First-principles data

1. bare α-Al2O3(0001), surface O atom (bonded to H and 3 Al; 0.1 Å below the adsorbate-free surface's top heavy atom) beside reacted H2S (split into SH (on Al) and H (on O)), coverage 0.73 per nm²: r2SCAN+rVV10 (remark: other products may be lower) bond length O-H 0.97 Å, shortest bond length O-Al 1.89 Å, longest bond length O-Al 2.06 Å
2. amorphous SiO2 with 4.1 OH per nm², surface O atom (bonded to H and Si, and to Mg of the adsorbate; 0.4 Å below the adsorbate-free surface's top heavy atom) beside the adsorbed product of the step O-H* + O-Mg(C5H5)* → (O)2Mg* + CpH (earlier: MgCp2 binds at O-H and loses Cp as CpH), coverage 0.69 per nm²: r2SCAN+rVV10 (remark: one small patch, and a learned potential made the glass; the surface is metastable, as it has a lower form; the product may have lower forms) bond length O-H 0.96 Å, bond length O-Si 1.69 Å, bond length O-Mg (to the adsorbate) 2.17 Å